DFT results

AcNaO2 in P21/c, No. 14 by r²SCAN+rVV10 => shear modulus of elasticity 47 GPa, Young's modulus 120 GPa
Al2Si7C7N2 in P3m1 by DFT-r2SCAN => shear modulus of elasticity 180 GPa, Young's modulus 426 GPa
TaO2Br (tantalum dioxybromide) in P4/mmm, No. 123 by DFT-r2SCAN => shear modulus of elasticity 29 GPa, Young's modulus 73 GPa
In3NaRb2Te6 in Ibam, No. 72 by r²SCAN+rVV10 => shear modulus of elasticity 13 GPa, Young's modulus 32 GPa
BaNb4O8Sr2Te in P21/m, No. 11 by DFT-PBEsol => shear modulus of elasticity 54 GPa, Young's modulus 141 GPa
Al4As3Ga2Sb3 in I-42d, No. 122 by r²SCAN+rVV10 => shear modulus of elasticity 39 GPa, Young's modulus 97 GPa
IrNi2Rh2 in C2/m, No. 12 by r²SCAN+rVV10 => shear modulus of elasticity 133 GPa, Young's modulus 342 GPa
Mg3B2 in R-3m by r²SCAN+rVV10 => shear modulus of elasticity 55 GPa, Young's modulus 134 GPa
AlCoSi6 in R-3, No. 148 by DFT-r2SCAN => shear modulus of elasticity 99 GPa, Young's modulus 235 GPa
AgAlSi2As4 in I-4 by DFT-r2SCAN => shear modulus of elasticity 40 GPa, Young's modulus 103 GPa
BiO12TbV2W2 in Pc, No. 7 by r²SCAN+U => shear modulus of elasticity 86 GPa, Young's modulus 215 GPa
FeH5Mn2 in P4/nmm, No. 129 by DFT-r2SCAN => shear modulus of elasticity 52 GPa, Young's modulus 130 GPa